reaction MoO(acac)2* → MoO(acac)* + acac* on Mo(111), acac: acetylacetonate / r2SCAN+rVV10//rev-vdW-DF2 (remark: the same calculation in rev-vdW-DF2 missed its lab check; the saddle has no imaginary mode on a rigid slab; the barrier may be far too high, as the path may not begin at the reactant's lowest pose; DFT didn't follow the whole path) / E_a from the adsorbed reactant 0.30 eV
reaction Ru(chd)(CO)3* → Ru(CO)3* + chd* on Ru(10-15) precovered with 11.8 H per nm², 1.69 nm² cell, chd: 1,3-cyclohexadiene / optB88-vdW//rev-vdW-DF2 (remark: the same calculation in rev-vdW-DF2 missed its lab check on clean surfaces' barriers; an adsorbed state may be short-lived; DFT didn't follow the whole path) / E_a from the adsorbed reactant 1.25 eV
the reaction Rh(acac)(cod)* → Rh(acac)* + cod* on Rh(111) precovered with 15.9 Zn per nm², 1.57 nm² cell, acac: acetylacetonate, cod: 1,5-cyclooctadiene / rev-vdW-DF2 (remark: this method missed its lab check on clean surfaces' barriers; only an estimate, as no saddle converged) / E_a from the adsorbed reactant 1.51 eV / transition-state energy referenced to the vapor-phase reactant 0.68 eV
reaction Mo(C6H6)2* → Mo(cyclo[CCHCHCHCHCH])(C6H6)* + H* on Si-terminated tetragonal MoSi2(112) precovered with 19.4 Mo per nm², surface cell area 1.65 nm² / RPBE//rev-vdW-DF2 (remark: the surface itself rearranges; an adsorbed state may be short-lived; the barrier may be far too high, as the path may not begin at the reactant's lowest pose) / E_a from the adsorbed reactant 1.61 eV